DFT results

CsCa(N3)Cl2 in Pnma
functional: HSE06
calculated least direct gap: 6.03 eV

RbGa7 in R-3m
functional: r2SCAN+rVV10
net moment: 0.00 μB per atom

Y3Ge3Br2 in C2/m
functional: r2SCAN+rVV10
volume: 23.6 Å³ per atom

Ti6CuAl in Pm-3
functional: r2SCAN
energy of formation: -0.14 eV per atom

orthorhombic Ca2Si
functional: DD-r2SCANH
excess of the least direct gap over the band gap by DD-r2SCANH: 0.00 eV

In(SH)S in R3m
functional: r2SCAN
electronic permittivity: 4.95
lowest optical vibration at Γ: 145 cm⁻¹
highest vibration at Γ, with the longitudinal shift: 2400 cm⁻¹
mean frequency of the polar vibrations: 180 cm⁻¹

CaPrCo2O6 in R32
functional: r2SCAN
density: 6.14 g/cm³
energy above competing phases: 41 meV/atom
states at Fermi level: 0.42 per eV per atom

BaMo2As2 in P-6m2
functional: r2SCAN+rVV10
highest plasma frequency: 2.53 eV
ratio of the highest to the middle plasma frequency: 4.2